| Compound | Case | Method | Remark | C_Q (e²qQ/h) of ⁷¹Ga [MHz] | Quadrupolar asymmetry parameter η_Q |
|---|---|---|---|---|---|
| a-InGaZnO4 (cooling rate 270 K/ps) | Ga atom (bonded to 4 O; 3.88 Å from the defect) at an O vacancy holding one H (charge +1; as H on metal; the missing O was bonded to 1 Ga and 3 Zn; nearest metals Ga at 1.8 Å, Zn at 2.1 Å, Zn at 2.3 Å, Zn at 2.8 Å and Zn at 2.9 Å) | r2SCAN | such values missed their lab check; a learned potential made the glass; the sign means little, as η is near 1 | 10.3 | 0.96 |